Simulation summary

| crystal | symmetry | system | theory | remark | result |
|---|---|---|---|---|---|
| rhombohedral CdInSbTe | R3m, no. 160 | - | PET-OMat-S (machine-learned potential) | without LO-TO splitting | maximum zone-center phonon frequency (no LO-TO splitting) 164 cm-1 |
| monoclinic PbSi<sub>3</sub> | C2/m, no. 12 | - | PET-OMat-S (machine-learned potential) | - | average volume per atom 24.8 Å^3/atom |
| BAl2P2As | I-4m2 | - | r2SCAN+D3(BJ) | - | computed band gap 1.01 eV |
| orthorhombic ordered SrS<sub>0.25</sub>Se<sub>0.75</sub> | Cmmm, no. 65 | at the lattice parameters of Ba<sub>4</sub>SSe<sub>3</sub> | r2SCAN meta-GGA | - | frequency of the lowest Γ-point optical mode (negative values denote imaginary frequencies) 58.17 cm-1; average ε<sub>∞</sub> 4.348; polarization-averaged long-wavelength refractive index 2.085 |